{"formula": "LiFeRuO4", "sg": "Imma", "case": "double counting: following, kelvin: 600", "xc": "PBEsol+DMFT at 600 K", "magnetic ions' share of the states at the poorer edge of that gap [%]": 63}
{"formula": "NbCoI₆", "sg": "Pc", "case": "double counting: following, kelvin: 600", "xc": "PBEsol+DMFT at 600 K", "magnetic ions' share of the states at the poorer edge of that gap [%]": 1}